Calculated properties

According to HSE06 on r²SCAN geometries, an In atom (neighbours O at 2.08, 2.10, 2.13, 2.14 and 2.25 Å; nearest metal In at 3.24 Å; 2.37 Å from the defect) at an O vacancy (charge +1; the missing O was bonded to 1 In, 2 Ga and 1 Zn; nearest metals Ga at 2.0 Å, In at 2.4 Å, Ga at 2.5 Å, Ga at 2.8 Å and Zn at 2.9 Å) in amorphous InGaZnO4 (remark: a learned potential made the glass; it may ionize in a larger cell; this form is never the stable one in HSE06) has a local s spin magnetization inside the PAW sphere of 0.004 electrons, a p component of the local spin magnetization in the PAW sphere of 0.005 electrons and a d component of the site-projected spin magnetisation (PAW sphere) of 0.004 electrons.

According to LAK on r²SCAN geometries, an In atom (neighbours O at 2.07, 2.11 and 2.17 Å; nearest metal Zn at 2.95 Å; 1.64 Å from the defect) with the most spin in its sphere at an O vacancy (charge +1; the missing O was bonded to 1 In, 1 Ga and 2 Zn; nearest metals In at 1.6 Å, Zn at 2.3 Å, Zn at 2.5 Å, Ga at 2.7 Å and Zn at 3.5 Å) in amorphous 1:1:2 indium-gallium-zinc oxide (remark: a learned potential made the glass; this form is never the stable one in HSE06) has a local s spin magnetization inside the PAW sphere of 0.172 electrons, a p component of the local spin magnetization in the PAW sphere of 0.119 electrons and a d component of the site-projected spin magnetisation (PAW sphere) of -0.012 electrons.

According to HSE06 on r²SCAN geometries, a Ga atom (neighbours O at 1.88, 1.93 and 1.97 Å; H at 1.84 Å; nearest metal Ga at 2.93 Å; 1.84 Å from the defect) with the most spin in its sphere at an O vacancy holding one H (charge 0; as H on metal; the missing O was bonded to 2 Ga and 2 Zn; nearest metals Ga at 1.9 Å, Zn at 2.1 Å, Ga at 2.1 Å, Zn at 3.2 Å and Ga at 3.2 Å) in amorphous Ga-Zn mixed oxide with a molar Ga-to-Zn ratio of 2:1 (remark: a learned potential made the glass; this form is never the stable one in HSE06) has a local s spin magnetization inside the PAW sphere of 0.124 electrons, a p component of the local spin magnetization in the PAW sphere of 0.107 electrons and a d component of the site-projected spin magnetisation (PAW sphere) of 0.006 electrons.

At the HSE06 on r²SCAN geometries level, an O atom (neighbours Ga at 1.89 Å (which has 3 O), Ga at 1.91 Å (4 O), Ga at 2.04 Å (5 O); 2.72 Å from the defect) at an O vacancy holding one H (charge 0; as H on metal; the missing O was bonded to 3 Ga; nearest metals Ga at 1.8 Å, Ga at 2.0 Å, Ga at 2.7 Å, Ga at 3.1 Å and Ga at 3.4 Å) in amorphous In-Ga oxide (In:Ga = 1:5) (remark: a learned potential made the glass; this form is never the stable one in HSE06) shows a local s spin magnetization inside the PAW sphere of 0.011 electrons and a p component of the local spin magnetization in the PAW sphere of 0.057 electrons.

At the r2SCAN meta-GGA level, an H atom (neighbours In at 1.78 Å (which has 4 O), Zn at 1.89 Å (3 O); nearest O at 2.44 and 2.50 Å) at an O vacancy holding one H (charge 0; as H on metal; the missing O was bonded to 2 In, 1 Ga and 1 Zn; nearest metals In at 1.9 Å, Zn at 2.0 Å, Ga at 2.6 Å, In at 2.6 Å and Zn at 3.0 Å) in amorphous 1:3:6 indium-gallium-zinc oxide (remark: a learned potential made the glass; this form is never the stable one in HSE06) shows a local s spin magnetization inside the PAW sphere of 0.004 electrons.

According to r2SCAN meta-GGA, a Ga atom (neighbours O at 1.83, 1.84, 1.86 and 1.87 Å; H at 2.14 Å; nearest metal Ga at 3.20 Å; 2.14 Å from the defect) at interstitial H (charge 0; as H on metal; nearest metals Ga at 2.0 Å, Ga at 2.1 Å, Ga at 2.3 Å, Ga at 2.5 Å and Ga at 3.0 Å) in amorphous Ga-Zn mixed oxide with a molar Ga-to-Zn ratio of 5:1 (remark: a learned potential made the glass; this form is never the stable one in HSE06) has a local s spin magnetization inside the PAW sphere of -0.005 electrons, a p component of the local spin magnetization in the PAW sphere of -0.007 electrons and a d component of the site-projected spin magnetisation (PAW sphere) of 0.003 electrons.